Calculated properties

At the optB88-vdW level, Si5C3 in P-4m2 (remark: doubtful: it includes the strain energy of another functional's geometry) shows an enthalpy of formation of 0.82 eV/atom.

According to GGA-PBEsol, LaSi4Y3 in Cm (Cm order with 44% unlike pairs) has an enthalpy of formation of -0.85 eV/atom.

According to GGA-PBEsol, NiP2W in P63/mmc has an enthalpy of formation of -0.57 eV/atom.

According to mBEEF, TaCo2Al3 in P4/mmm has an enthalpy of formation of -0.55 eV/atom.

According to GGA-PBEsol, CrRh in Pmma has an enthalpy of formation of -0.10 eV/atom.

According to SCAN, Ba2NiPtS6 in Fm-3m (remark: doubtful: it includes the strain energy of another functional's geometry) has an enthalpy of formation of -0.95 eV/atom.

According to LDA, ordered Hg0.25Cd0.75S0.75Te0.25 in P3m1 (remark: doubtful: it includes the strain energy of another functional's geometry) has an enthalpy of formation of -0.43 eV/atom.

According to GGA-PBEsol, GePb4Se2Te3 in I4mm has an enthalpy of formation of -0.34 eV/atom.

According to HSE06, MgSc2HfO in P4/mmm (remark: doubtful: it includes the strain energy of another functional's geometry) has an enthalpy of formation of -1.13 eV/atom.

According to GGA-PBEsol, BePb3S4 in I-42m has an enthalpy of formation of -0.41 eV/atom.

At the MS-PBEl level, MgSn2I6 in C2/m (remark: doubtful: it includes the strain energy of another functional's geometry) shows an enthalpy of formation of -0.69 eV/atom.

At the rev-vdW-DF2 level, FeNiSi in P63/mmc shows an enthalpy of formation of -0.38 eV/atom.

At the BEEF-vdW level, Ti4MnPd3 in P4/mmm shows an enthalpy of formation of -0.46 eV/atom.

According to r²SCAN, Co2Fe4MnPd in P42/mmc has an enthalpy of formation of -0.04 eV/atom.

According to vdW-DF2, GaNi4Sc5 in P4/mmm has an enthalpy of formation of -0.58 eV/atom.

According to vdW-DF2, FeGe4La2Rh in Amm2 (remark: doubtful: it includes the strain energy of another functional's geometry) has an enthalpy of formation of -0.40 eV/atom.